## KBaNb2O6 in Fm-3m, (311) surface
r²SCAN results
surface energy: 1.22 J/m2

## W2N3 in Cm
HSE results
computed band gap: 0.00 eV

## Cs$_{2}$PtHg in P$\bar{3}$m1
r²SCAN results
density: 6.72 g/cm³
energy above competing phases: -17 meV/atom
cohesive energy: 2.13 eV/atom
states at Fermi level: 0.35 per eV per atom

## Pb$_{5}$SnO$_{8}$ in P2$_{1}$2$_{1}$2
r2SCAN+rVV10 results
density: 8.65 g/cm³
energy above competing phases: 2 meV/atom
cohesive energy: 4.37 eV/atom

## Sn3Ge5 in P-3
r²SCAN results
formation energy: 0.06 eV/atom

## NiSc3O6 in P21/c
r2SCAN+U results
largest atomic moment: 0.95 μB
magnetisation: 0.00 T
lead of parallel spins over the best other order: -1 meV per magnetic atom

## YbCd$_{7}$Al$_{4}$As$_{4}$S$_{8}$ in R3m
r2SCAN+rVV10 results
computed band gap: 0.09 eV

## PdCu2Sb2 in P21/c
r2SCAN+rVV10 results
volume: 17.6 Å³/atom

## V$_{2}$Fe$_{4}$BeSi(112) in P4/mmm, without spin polarization
GGA-PBEsol results
work function: 4.83 eV

## AgMn$_{2}$InTe$_{4}$ in I$\bar{4}$2m
derived from the RPA on the spins' coupling (on r2SCAN+U's orbitals) results
lead of the best antiparallel order over parallel spins by the RPA: 27 meV per magnetic atom

## La$_{4}$NiGa$_{3}$ in Pmm2
r²SCAN results
volume: 26.4 Å³/atom

## TiNb$_{2}$O$_{4}$ in P$\bar{1}$
r2SCAN+U results
density: 5.82 g/cm³
energy above competing phases: 70 meV/atom

## ErCrCoSi$_{2}$(101) in P4/nmm
r²SCAN results
work function: 3.33 eV

## Ta$_{6}$GeBi in I4/mmm
r²SCAN results
net magnetic moment: 0.00 μB/atom

## ZnAl$_{2}$Se$_{4}$ in Fd$\bar{3}$m
r²SCAN results
density: 4.86 g/cm³
energy above competing phases: 42 meV/atom
cohesive energy: 3.63 eV/atom
observed: density 4.84 g/cm³ (spinel, high-pressure phase, made at 4.5 GPa and 400 C, X-ray density)

## TiMo$_{2}$N$_{4}$ in Pnnm
r²SCAN results
volume: 10.5 Å³/atom

## Fe$_{3}$Zn$_{3}$As$_{4}$ in P$\bar{4}$m2
r2SCAN+rVV10 results
computed least direct gap: 0.16 eV

## Zn$_{2}$MoO$_{5}$ in Pnnm
r²SCAN results
density: 4.33 g/cm³
energy above competing phases: 77 meV/atom
cohesive energy: 4.67 eV/atom

## U2TiC2 in C2
r²SCAN results
remark: the magnetic order is undecided
largest atomic moment: 0.10 μB
magnetisation: 0.00 T
size of the spin polarisation at Fermi level: 1 %
lead of parallel spins over the best other order: -0.1 meV per magnetic atom

## MgMn$_{2}$Rh$_{2}$P$_{4}$ in P2$_{1}$/c
r2SCAN+rVV10 results
largest atomic moment: 2.32 μB
magnetisation: 0.00 T
size of the spin polarisation at Fermi level: 0.00 %
lead of parallel spins over the best other order: -44 meV per magnetic atom

## Rh2TaSn in I4/mmm
r²SCAN results
shear modulus: 68.1 GPa
Young's modulus: 185 GPa

## Mg$_{2}$SiO$_{4}$(103) in I4/mmm
r²SCAN results
surface energy: 0.28 J/m2

## Cs$_{3}$LaBi$_{2}$Se$_{6}$ in C2/m
HSE results
computed band gap: 2.59 eV

## Ru$_{2}$SiO$_{6}$ in P$\bar{4}$2$_{1}$m
r²SCAN results
largest atomic moment: 0.95 μB
magnetisation: 0.00 T
size of the spin polarisation at Fermi level: 0.00 %